Calculations on a single Au atom adsorbed on Ag(111) with transition-state theory on r2SCAN+rVV10 (remark: this method missed its lab check on barriers) yield a Γ_hop per path in the easiest direction at 25 °C of 5.3e+10 s⁻¹.
With r2SCAN+rVV10, we obtain for the reaction SiHSiH3(g) + H* → SiH2(SiH3)* (insertion in a surface bond) at a surface Si atom that is rebonded to a step on hydrogen-covered silicon (001)-2×1 surface containing rebonded SB steps (lateral cell area of 4.73 nm²) (remark: not checked against measurements; a structure isn't fully relaxed) a reaction energy relative to the separated reactants of -3.04 eV.